cubic MgHf₃C₄ (Pm3̄m); MACE-MPA-0 (machine-learned potential) (remark: without LO-TO splitting); highest zone-center phonon frequency: 541 cm⁻¹
cubic Zr₃FeO (Pm3̄m); GGA-PBEsol (remark: not the ground state; without LO-TO splitting); highest zone-center phonon frequency: 571 cm⁻¹
tetragonal SnSi₇ (P4̄m2), -1.2% biaxial strain parallel to (001); r²SCAN (remark: without LO-TO splitting); highest zone-center phonon frequency: 503 cm⁻¹
HfPtSi (F-43m); PET-MAD-S 1.6 (machine-learned potential) (remark: without LO-TO splitting); highest zone-center phonon frequency: 280 cm⁻¹